Computed values

Y2CuAu3Ge4 (P-4m2) by r²SCAN → real part of the dielectric constant at a wavelength of 633 nm 0.15, absorptive part ε2 of the complex permittivity for 633 nm light 23
Sc3TaRu4 (I4/mmm) by r²SCAN → real part of the dielectric constant at a wavelength of 633 nm 7.0, absorptive part ε2 of the complex permittivity for 633 nm light 22
Sc3RuIr2Ge3 (Amm2, orthorhombic) by r²SCAN → real part of the dielectric constant at a wavelength of 633 nm 3.2, absorptive part ε2 of the complex permittivity for 633 nm light 16
Ag4AuZn3 (Pmm2, orthorhombic) by r²SCAN → real part of the dielectric constant at a wavelength of 633 nm -20, absorptive part ε2 of the complex permittivity for 633 nm light 9.3
YPt8 (I4/mmm, tetragonal) by r²SCAN → real part of the dielectric constant at a wavelength of 633 nm -12, absorptive part ε2 of the complex permittivity for 633 nm light 19
Mg4Rh (Pbam, orthorhombic) by r²SCAN → real part of the dielectric constant at a wavelength of 633 nm -8.0, absorptive part ε2 of the complex permittivity for 633 nm light 15
La2Pd4AgSn3 (P-4m2, tetragonal) by r²SCAN → real part of the dielectric constant at a wavelength of 633 nm -3.6, absorptive part ε2 of the complex permittivity for 633 nm light 14
SrYAgSn (F-43m, cubic) by r²SCAN → real part of the dielectric constant at a wavelength of 633 nm 4.0, absorptive part ε2 of the complex permittivity for 633 nm light 17
VW8Mo4 (R-3m) by r²SCAN → real part of the dielectric constant at a wavelength of 633 nm 0.05, absorptive part ε2 of the complex permittivity for 633 nm light 27
Ca2Ni4AlGe3 (P-4m2, tetragonal) by r²SCAN → real part of the dielectric constant at a wavelength of 633 nm -5.9, absorptive part ε2 of the complex permittivity for 633 nm light 12
Hf3Ni2Cu3 (P-62m, hexagonal) by r²SCAN → real part of the dielectric constant at a wavelength of 633 nm -0.82, absorptive part ε2 of the complex permittivity for 633 nm light 15
Pt2PdIn (P4/mmm, tetragonal) by r²SCAN → real part of the dielectric constant at a wavelength of 633 nm -8.4, absorptive part ε2 of the complex permittivity for 633 nm light 27